## (010)-oriented CdMgS$_{2}$ surface [Pmmn], 13.2 Å thin film
DFT-HSE06 results
E$_{surf}$: 0.37 J m-2